Calculated properties

crystal  symmetry  method  remark  heat of formation [eV/atom]
C6 Mo1 Nb1 Si4  Pmm2  WC  doubtful: it includes the strain energy of another functional's geometry  0.04
Be2 Hg1 S2 Se1  R3m  PET-OMAD-S (machine-learned potential)  -  -0.60
Ag3 Al2 In1 Se6  I-4  HSE  -  -0.70
ordered Si0.75Ge0.25SSe  P1  GGA-PBEsol  -  -0.47
C2 Mg1 O6 Rb2  R-3m  optB88-vdW  -  -2.12
ordered WSe0.25S0.75Te  Cm  PET-OMAD-S+D3(BJ) (machine-learned potential)  -  -0.45
PtPdGe4  P4/mmm  HSE  -  -0.30
Br2 Rb1  C2/m  r²SCAN  -  -1.48